Computed values

Within PET-MAD-S 1.6 (machine-learned potential), MgPd5Ag2 in I4/mmm is found to have a bulk modulus of 122 GPa.